crystal & symmetry & system & theory & remark & result \\
\hline
TiWSe3Te & - & two-dimensional crystal, +1.5% equibiaxial in-plane strain & PBE & - & density of states within about 0.2 eV of the Fermi energy 0.574 states/eV per atom; E_strain 4.962 meV per atom; average in-plane stress σ2D (+ tensile, − compressive) 1.550 N/m \\
Zr2CoNiIn & Cmmm & +1.5% biaxial strain in the (001) plane & vdW-DF2 & - & density of states within about 0.2 eV of the Fermi energy 0.622 states/eV per atom \\
Ru3PtNi8 & C2/m & - & r2SCAN & doubtful: it includes the strain energy of another functional's geometry & ΔEf 0.2 eV per atom \\
Ga3InSe3S & No. 156 & +3% uniaxial strain parallel to [1-100] & vdW-DF2 & - & E_strain 4.480 meV per atom; uniaxial tensile stress (negative in compression) 1.598 GPa \\